First-principles data

With r²SCAN, we obtain for Mg2Hg2SSe3 (R3m) (+1.5% uniaxial strain along [1-100]) an energy relative to the unstrained cell of 0.825 meV/atom and a uniaxial stress, positive in tension of 0.678 GPa.

Calculations on W2VS3Se3 (Cm) (-3% biaxial strain in the (100) plane) with mBEEF yield a density of states within about 0.2 eV of the Fermi level of 0.389 states/eV per atom.

Calculations on Mo1 N1 (#194) (+1.5% [0001]/[11$\bar{2}$0] shear strain) with MACE-MPA-0 (machine-learned potential) yield an energy relative to the unstrained cell of 1.359 meV/atom and a shear stress of 2.921 GPa.

Calculations on Ag5 Cl1 Se2 (#12) (under biaxial strain of +2.4% in the (001) plane) with GGA-PBEsol (remark: doubtful: it relaxed to a cell whose proportions differ from the given one's by over 8%) yield a calculated band gap of 0.43 eV.

With WC, we obtain for Au3 Na1 Te4 Zr1 (#215) a calculated band gap of 0.58 eV.

Calculations on FeInSi2 (Cmcm) with SevenNet-0 (machine-learned potential) (remark: doubtful: it relaxed to a cell whose proportions differ from the given one's by over 8%) yield a bulk modulus of 106 GPa.

With SevenNet-0 (machine-learned potential), we obtain for InAl5PAs5 (P3m1) a lowest optical phonon at the zone centre (negative if imaginary) of 37.70 cm⁻¹.

Calculations on In2 Ir1 Mg4 Ni1 (#187) with DFT-LDA yield a formation energy of -0.26 eV/atom.

Calculations on Mg2HgCdSe4 (P31m) with PET-OMat-S+D3(BJ) (machine-learned potential) yield a transverse speed of sound in a polycrystal of 1.679 km/s and an elastic Debye temperature of 186.7 K.

With SevenNet-l3i5 (machine-learned potential), we obtain for Ni2 Sc1 (#227) (remark: without LO-TO splitting) a highest zone-center phonon of 306 cm-1.

Calculations on Cr3 Re4 (#139) with PET-OMat-S (machine-learned potential) yield a formation energy of 0.08 eV/atom.

With r²SCAN, we obtain for Nb3S (Pm-3n) a density of 7.994 g/cm³, a mean distance to the nearest neighbour of 2.602 Å, a lattice constant a of 5.054 Å and a mean distance from the S site to its 12 nearest neighbours of 2.825 Å.

With r²SCAN, we obtain for MgAl2SiO6 (R-3) a bulk modulus of 213 GPa.

Calculations on Sn3GeSi2 (C222) with r²SCAN yield a hole mass (harmonic mean over directions) of 0.068 m_e and an energy relative to the I-4m2 order of -0.196 meV/atom.

Calculations on Br3 I3 K2 S1 (#42) (under biaxial strain of +0.8% in the (001) plane) with rMS-RPBEl (remark: doubtful) yield a hole mass (harmonic mean over directions) of 0.885 m_e.

With GW (G₀W₀@r2SCAN), we obtain for La1 O6 Sc1 W1 (#149) a calculated smallest direct gap of 5.111 eV.